According to hybrid DFT (HSE06), oxygen-site carbon in hafnium zirconate [P2₁, monoclinic] (ordered alloy, 2a site coordinated by 2 Zr, 2 Hf and 4 O at an average distance of 2.38 Å) (remark: an unsure finite-size correction; the host's gap may be too narrow) has a (+6/+4) level relative to the valence band maximum of 2.46 eV and a (+6/+4) level's depth below the conduction band minimum of 3.28 eV.